Computed values

With RPBE, we obtain for Co migration along the hcp Ru (11-23)[1-100] symmetric tilt GB (remark: the same calculation in r2SCAN missed its lab check) an E$_{seg}$ relative to the most stable bulk Ru site (negative = bound) of -0.24 eV.